Calculated properties

- GaN(0001) with 75% of a monolayer of F, counted per top Ga atom, recoil ejection of N from the surface, single recoil event of 11.44 eV, N knocked outward at 0° to the surface normal, starting 2.34 Å below the highest atom, 4 N-Ga bonds to the substrate, 1.05 nm² supercell at 0 K: r²SCAN molecular dynamics instantaneous restoring force experienced by N at time 56.39 fs 0.29 eV/Å, instantaneous restoring force experienced by N at time 71.01 fs 0.21 eV/Å
- clean Cu(110) + 16.7 N/nm², recoil ejection of N from the surface, single recoil event of 6.146 eV, N knocked outward at 0° to the surface normal, starting 0.05 Å below the highest atom, 4 N-Cu bonds to the substrate, 0.72 nm² supercell at 0 K: r²SCAN molecular dynamics instantaneous restoring force experienced by N at time 102.19 fs 0.13 eV/Å